Computed values

Formula, Symmetry, Method, Spin magnetic moment μ_S on the niobium atom [μ_B], Spin magnetic moment μ_S on the cobalt atom [μ_B]
C15 NbCo2, Fd-3m, revPBE+D3, 0.00, 0.00